DFT results

formula; space group; functional; result
Pt2RhB; Pmmn; r2SCAN; "C_abs/V of a small sphere in water (400–700 nm) 19 μm²/μm³; C_abs/V of a small sphere in water (700–1350 nm) 3.3 μm²/μm³"
ZrRh2Sr4O9; P321; r2SCAN + SOC; "VB spin splitting 1 meV; spin splitting of the conduction band 3 meV"
Cu8As; I4/mmm; r2SCAN; "bare conduction-electron plasma energy E_p 6.27 eV; lowest principal unscreened plasma frequency 6.12 eV; ħω of the lowest plasmon 13.61 eV; Q_LSP (−ε′/ε″) at 633 nm 1.0; solar absorptance of an opaque sample 26 %; T_lum (film thickness 10 nm) 31 %"
TiCu6GeSe8; F-43m; r2SCAN; bulk modulus 72 GPa